First-principles data

| Compound | Case | Method | Remark | Result |
|---|---|---|---|---|
| amorphous InGaZnO4 film surface with an areal OH density of 6.9/nm² | (1-ethyl-1,4-cyclohexadiene)(ethylbenzene)ruthenium adsorbed, supercell area of 1.16 nm² | r2SCAN+rVV10 | crowded by its periodic images; one patch of a glass that a learned potential made; the slab has a lower form | minimum Ru(molecule)–H(surface) distance 2.64 Å; adsorption-induced elongation of the molecule's longest-stretched Ru-C bond 4 %; q_Bader of the adsorbed molecule 0.05 e |
| a-Si2N2O with mixed termination (1.7 NH2 + 3.4 OH + 3.4 NH per nm²) | bis(cyclopentadienyl)ruthenium adsorbed, supercell area of 1.18 nm² | r2SCAN+rVV10 | one patch of a glass that a learned potential made; the slab has a lower form | minimum Ru(molecule)–H(surface) distance 2.84 Å; q_Bader of the adsorbed molecule 0.04 e |